Simulation summary

According to r²SCAN, Pd at the (112̄1)[11̄00] symmetric tilt grain boundary of hcp Ru (solute on the Ru site 0.7 Å away from the interface plane, boundary area of 0.84 nm² per solute atom) (remark: this method missed its lab check) has an E_seg vs. substitutional solute in bulk Ru (E_seg < 0: segregation favored) of -0.27 eV.